Compound; Space group; System; Method; Remark; Equilibrium activation energy for diffusion by the Ru vacancy mechanism, relative to its most stable site (Ru-rich limit) [eV]; Activation energy for Ti-vacancy-mediated diffusion at equilibrium under Ru-rich conditions, referenced to the most stable site [eV]; Activation energy for Ru-vacancy-mediated diffusion at equilibrium under Ti-rich conditions, referenced to the most stable site [eV]; Equilibrium activation energy for diffusion by the Ti vacancy mechanism, relative to its most stable site (Ti-rich limit) [eV]
Ru-Ti compound RuTi; Pm-3m; Ga solute, chemical potentials bounded by the elemental phases or spontaneous vacancy formation, competing compounds not considered; optB86b-vdW on r²SCAN geometries; "the same calculation in r2SCAN missed its lab check; this route is in doubt"; 8.93; 4.72; 5.08; 6.99